Calculations on SiCl4 on clean Ir(111) (associative (non-dissociative) adsorption at 0.98 nm⁻²) with r²SCAN+rVV10 (remark: at best metastable, as a reacted form is lower in r2SCAN+rVV10) yield a shortest interfacial Cl-Ir bond, adsorbate Cl to substrate Ir of 2.42 Å, a shortest interfacial Si-Ir bond, adsorbate Si to substrate Ir of 2.33 Å and a largest Si-Cl bond length change, adsorbed minus free molecule of 0.337 Å.

With rev-vdW-DF2, we obtain for AlMe2Cl on clean IrO2(110) (associative (non-dissociative) adsorption at 0.83 nm⁻²) (remark: the thin slab distorts; at best metastable, as a reacted form is lower in r2SCAN+rVV10) a shortest interfacial Cl-Ir bond, adsorbate Cl to substrate Ir of 2.35 Å.